Calculations on an O atom (bonded to 4 In; 2.59 Å from the defect) at an O vacancy (charge 0; the missing O was bonded to 4 In; nearest metals In at 1.7 Å, In at 2.0 Å, In at 2.3 Å, In at 2.7 Å and In at 3.4 Å) in amorphous In2O3 with r²SCAN (remark: such values missed their lab check; a learned potential made the glass) yield a NQCC C_Q for ¹⁷O of 4.18 MHz and a quadrupolar asymmetry of 0.44.

Calculations on an O atom (bonded to 1 In and 2 Ga at 1.83 to 2.12 Å) (the lower in coupling of 2 such) in amorphous oxide of In and Ga in the atomic ratio 1:2 (quenched structure 3, no defects) with HSE06 on r²SCAN geometries (remark: such values missed their lab check; a learned potential made the glass) yield a NQCC C_Q for ¹⁷O of 4.66 MHz.

With HSE06 on r²SCAN geometries, we obtain for an O atom (bonded to 1 Ga and 2 Zn; 3.42 Å from the defect) at interstitial H (charge -1; as a hydroxyl; nearest metals Ga at 2.5 Å, Ga at 2.8 Å, Ga at 2.8 Å, Ga at 2.8 Å and Zn at 3.2 Å) in amorphous oxide of Ga and Zn in the atomic ratio 5:1 (remark: such values missed their lab check; a learned potential made the glass; metals trap two of the electrons) a NQCC C_Q for ¹⁷O of 5.59 MHz.

With LAK on r²SCAN geometries, we obtain for an O atom (bonded to 4 In; 3.97 Å from the defect) at interstitial H (charge -1; as H on metal; nearest metals In at 1.8 Å, In at 2.1 Å, In at 2.8 Å, In at 3.1 Å and In at 3.2 Å) in amorphous In-Zn oxide (In:Zn = 5:1) (remark: such values missed their lab check; a learned potential made the glass; usually not the lowest form at this charge) a NQCC C_Q for ¹⁷O of 1.72 MHz.

With r²SCAN, we obtain for an O atom (bonded to 3 In and 1 Ga; to 3 In, 1 Ga and 1 Zn without the defect; 3.53 Å from the defect) at an O vacancy holding two H (charge +2; as one H on metal and a hydroxyl; the missing O was bonded to 1 In, 2 Ga and 1 Zn; nearest metals Ga at 1.7 Å, Zn at 2.0 Å, In at 2.2 Å, Ga at 2.9 Å and In at 3.8 Å) in amorphous phase of In-Ga-Zn-O with 2:1:1 cation stoichiometry (remark: such values missed their lab check; a learned potential made the glass) a NQCC C_Q for ¹⁷O of 2.19 MHz and a quadrupolar asymmetry of 0.37.

With HSE06 on r²SCAN geometries, we obtain for an O atom (bonded to 2 In and 2 Zn at 1.92 to 2.40 Å) in amorphous oxide of In and Zn in the atomic ratio 1:2 (quenched structure 4, no defects) (remark: such values missed their lab check; a learned potential made the glass) a NQCC C_Q for ¹⁷O of -2.27 MHz.

Calculations on an O atom (bonded to 3 In and 1 Zn; 2.91 Å from the defect) at an O vacancy holding one H (charge +1; as H on metal; the missing O was bonded to 3 In; nearest metals In at 2.1 Å, In at 2.2 Å, In at 2.6 Å, Ga at 2.7 Å and Ga at 3.2 Å) in amorphous phase of In-Ga-Zn-O with 2:1:3 cation stoichiometry with r²SCAN (remark: such values missed their lab check; a learned potential made the glass) yield a NQCC C_Q for ¹⁷O of 2.32 MHz and a quadrupolar asymmetry of 0.17.

With HSE06 on r²SCAN geometries, we obtain for an O atom (bonded to 4 Zn; 3.00 Å from the defect) at interstitial H (charge +1; as a hydroxyl; nearest metals Zn at 2.3 Å, Zn at 2.4 Å, Zn at 2.6 Å, Zn at 2.7 Å and Zn at 2.8 Å) in amorphous oxide of In and Zn in the atomic ratio 1:5 (remark: such values missed their lab check; a learned potential made the glass; includes a lasting rearrangement of the glass) a NQCC C_Q for ¹⁷O of -2.14 MHz.